Simulation summary

β-Si3N4(0001) with surface densities of 6.0 nm⁻² for OH and 6.0 nm⁻² for NH, one impact of a neutral 25 eV Ar atom, θ_i = 0°, impact parameters 1.51 Å to H (1.1 Å above the top) and 0.44 Å to H (0.5 Å above the top), T = 0 K, depth zero at the host's topmost atom and positive inward | r²SCAN molecular dynamics (remark: one trajectory, not a mean) | kinetic energy (KE) of the substrate atoms at a simulation time of 217.4 fs 5.76 eV | kinetic energy (KE) of the substrate atoms at a simulation time of 258.2 fs 4.53 eV